Calculated properties

NiNb2O6 (Pbcn) by r2SCAN+U -> average electron effective mass 2.60 mₑ
Ca4PtZn (C2/c) by DFT-r2SCAN -> interband ε2 at 0.5 eV 84, interband ε2 at 0.75 eV 58, interband ε2 at 1 eV 32, interband ε2 at 1.25 eV 21, interband ε2 at 1.5 eV 14, interband ε2 at 2 eV 7.6
antifluorite dipotassium hexabromorhenate (Fm-3m) by DFT-HSE06 -> computed minimum vertical gap between the valence and conduction bands 2.77 eV
Ba3Hg2P4 (C2/m) by r2SCAN+rVV10 -> volume 27.4 Å³/atom
PdGeS3 (Cmc21) by r2SCAN+rVV10 -> formation energy relative to the convex hull 75 meV/atom, atomization energy per atom 3.90 eV per atom, density ρ 4.26 g/cm3; vs measured: PdGeS3 (monoclinic): density 4.298 g/cm³ (X-ray density)
Y3Ni4Ga2 (C2/m) by DFT-r2SCAN -> gallium 4p occupation number per atom 2.6, centre of gravity of the occupied Ga 4p states with respect to the Fermi energy -2.89 eV
Na3P11 (Pbcn) by DFT-r2SCAN -> phosphorus 3p occupation number per atom 3.5, centroid of the occupied P 3p PDOS (E_VBM = 0) -3.21 eV
CsAlSiO4 (Pna21) by DFT-r2SCAN -> B/G 1.78, longitudinal speed of sound 4.99 km/s, shear-wave speed cs 2.82 km/s, Debye sound velocity vD 3.14 km/s, Debye characteristic temperature 368 K, κph,min 0.92 W/mK